Simulation summary

compound & space group & case & theory & remark & static dielectric constant κ \\
\hline
Ba4SeTe3 & Pmmm & - & r2SCAN+D4 & - & 12 \\
YInGe2O7 & C2 & +1% biaxial strain in the (001) plane & r2SCAN meta-GGA & - & 10 \\
barium lanthanum bismuth oxide (Ba2LaBiO6) & R-3 & - & r2SCAN meta-GGA & - & 26 \\
barium thallium indium arsenide (Ba4Tl3InAs4) & Cm & - & DFT (PBEsol) & doubtful & 18 \\
RbHS (rubidium hydrogen sulfide) & P21/m & - & DFT (PBEsol) & - & 7 \\
Ba2InO3F & P4/nmm & -2% biaxial strain in the (001) plane & DFT (PBEsol) & - & 21 \\
cesium bismuth oxide (Cs2Bi2O5) & P1 & - & DFT (PBEsol) & - & 13 \\
francium thallium indium chloride (Fr2TlInCl6) & Fm-3m & - & r2SCAN meta-GGA & - & 12 \\
TlGaCl3F3 & P1 & - & r2SCAN meta-GGA & - & 14 \\
K4Pd2Te3Se & Cm & - & r2SCAN meta-GGA & doubtful & 11 \\
cesium beryllium chloride (CsBeCl3) & C2/m & - & r2SCAN meta-GGA & - & 5 \\
Cs2GaCl5 & I4mm & - & DFT (PBEsol) & - & 6 \\